Calculated properties

gaseous HNO3, name: nitric acid / binary-encounter-Bethe (BEB) theory on G0W0 levels//ωB97X-D3(BJ) (remark: not checked against measurements) / electron energy at the peak of the ionization cross section: 102 eV
gaseous CF3OCH3, name: methyl trifluoromethyl ether / binary-encounter-Bethe (BEB) theory on G0W0 levels//ωB97X-D3(BJ) (remark: not checked against measurements) / electron energy at the peak of the ionization cross section: 107 eV
gaseous GeH2(NH2)2, name: diaminogermane / binary-encounter-Bethe (BEB) theory on G0W0 levels//ωB97X-D3(BJ) (remark: not checked against measurements) / electron energy at the peak of the ionization cross section: 70 eV
gaseous In(NMe2), name: (dimethylamido)indium / binary-encounter-Bethe (BEB) theory on G0W0 levels//ωB97X-D3(BJ) (remark: not checked against measurements) / electron energy at the peak of the ionization cross section: 72 eV
gaseous SiMeF2, name: difluoro(methyl)silicon / binary-encounter-Bethe (BEB) theory on G0W0 levels//ωB97X-D3(BJ) (remark: not checked against measurements) / electron energy at the peak of the ionization cross section: 90 eV
gaseous In(NMe2)2, name: bis(dimethylamido)indium / binary-encounter-Bethe (BEB) theory on G0W0 levels//ωB97X-D3(BJ) (remark: not checked against measurements) / electron energy at the peak of the ionization cross section: 72 eV
gaseous AlMe2(OSiH3), name: dimethyl(siloxo)aluminium / binary-encounter-Bethe (BEB) theory on G0W0 levels//ωB97X-D3(BJ) (remark: not checked against measurements) / electron energy at the peak of the ionization cross section: 70 eV
gaseous Si(GeH3)(NMe2)3, name: tris(dimethylamino)(germyl)silane / binary-encounter-Bethe (BEB) theory on Hartree-Fock orbitals with an ωB97M-V threshold (remark: not checked against measurements) / electron energy at the peak of the ionization cross section: 73 eV
gaseous AlH(tBu), name: (tert-butyl)hydridoaluminium / binary-encounter-Bethe (BEB) theory on G0W0 levels//ωB97X-D3(BJ) (remark: not checked against measurements) / electron energy at the peak of the ionization cross section: 64 eV
gaseous Ge(OH)(OiPr), name: hydroxo(isopropoxo)germanium / binary-encounter-Bethe (BEB) theory on G0W0 levels//ωB97X-D3(BJ) (remark: not checked against measurements) / electron energy at the peak of the ionization cross section: 77 eV
gaseous GaMe2(tBu), name: (tert-butyl)dimethylgallium / binary-encounter-Bethe (BEB) theory on G0W0 levels//ωB97X-D3(BJ) (remark: not checked against measurements) / electron energy at the peak of the ionization cross section: 72 eV
gaseous GeF4(NCMe), name: (acetonitrile)tetrafluorogermanium / binary-encounter-Bethe (BEB) theory on Hartree-Fock orbitals with an ωB97M-V threshold (remark: not checked against measurements; its ionization threshold is unsure) / electron energy at the peak of the ionization cross section: 104 eV
gaseous SnMe(SiH3), name: methyl(silyl)tin / binary-encounter-Bethe (BEB) theory on G0W0 levels//ωB97X-D3(BJ) (remark: not checked against measurements) / electron energy at the peak of the ionization cross section: 54 eV
gaseous ZnH(SH), name: hydrido(sulfanyl)zinc / binary-encounter-Bethe (BEB) theory on G0W0 levels//ωB97X-D3(BJ) (remark: not checked against measurements) / electron energy at the peak of the ionization cross section: 69 eV
gaseous B(NMe3), name: (trimethylamine)boron / binary-encounter-Bethe (BEB) theory on G0W0 levels//ωB97X-D3(BJ) (remark: not checked against measurements) / electron energy at the peak of the ionization cross section: 67 eV
gaseous SnH(CF3), name: hydrido(trifluoromethyl)tin / binary-encounter-Bethe (BEB) theory on G0W0 levels//ωB97X-D3(BJ) (remark: not checked against measurements) / electron energy at the peak of the ionization cross section: 88 eV
gaseous ZnEt2(NMe3), name: diethyl(trimethylamine)zinc / binary-encounter-Bethe (BEB) theory on G0W0 levels//ωB97X-D3(BJ) (remark: not checked against measurements) / electron energy at the peak of the ionization cross section: 76 eV
gaseous AlCl2(NSi2H6), name: dichloro(disilylamido)aluminium / binary-encounter-Bethe (BEB) theory on G0W0 levels//ωB97X-D3(BJ) (remark: not checked against measurements) / electron energy at the peak of the ionization cross section: 66 eV
gaseous BMe2(OiPr), name: isopropoxydimethylborane / binary-encounter-Bethe (BEB) theory on G0W0 levels//ωB97X-D3(BJ) (remark: not checked against measurements) / electron energy at the peak of the ionization cross section: 76 eV
gaseous SiMe3(NHtBu), name: (tert-butylamino)trimethylsilane / binary-encounter-Bethe (BEB) theory on G0W0 levels//ωB97X-D3(BJ) (remark: not checked against measurements) / electron energy at the peak of the ionization cross section: 71 eV
gaseous Si(CH2SiMe3)(OMe)3, name: trimethoxy(trimethylsilylmethyl)silane / binary-encounter-Bethe (BEB) theory on G0W0 levels//ωB97X-D3(BJ) (remark: not checked against measurements) / electron energy at the peak of the ionization cross section: 75 eV
gaseous Se(SH), name: (sulfanyl)selenium / binary-encounter-Bethe (BEB) theory on G0W0 levels//ωB97X-D3(BJ) (remark: not checked against measurements) / electron energy at the peak of the ionization cross section: 58 eV
gaseous AlBrI, name: bromoiodoaluminium / binary-encounter-Bethe (BEB) theory on G0W0 levels//ωB97X-D3(BJ) (remark: not checked against measurements) / electron energy at the peak of the ionization cross section: 53 eV
gaseous OF2, name: oxygen difluoride / binary-encounter-Bethe (BEB) theory on G0W0 levels//ωB97X-D3(BJ) (remark: not checked against measurements) / electron energy at the peak of the ionization cross section: 120 eV